Simulation summary

Formula  Symmetry  Case  Theory  Theoretical minimum vertical band gap [eV]  experiment
ZrF4  Ccce, orthorhombic  -  rVV10  5.464  -
NbPo2H  R3m, rhombohedral  2D form, 1 layer  r²SCAN+D3(BJ)  1.705  -
Cu2GeSe3  Cmc21  -  HISS  1.318  Cu2GeSe3 (Imm2): band gap 0.8 eV
SnO2  Fd-3m, cubic  (001) slab, 4.5 Å film  DFT-PBEsol  1.371  bulk SnO2 (rutile, P42/mnm): band gap 3.7 eV
SrHN  I4mm  (110) surface, 10.6 Å film  DFT-r2SCAN  1.349  -
ordered Cs0.25Rb0.75Au  R-3m, rhombohedral  -  DFT-PBEsol  1.366  -
Ga2SeS  R3m  -  PBE0@PBE  2.729  -
Rb2WF4Cl2  C2/m, monoclinic  (010) slab, 6.2 Å film  DFT-HSE06  1.505  -